We ran r2SCAN on the SiGe (100)–PdSn4 interface and found that its interface energy is 0.57 J/m².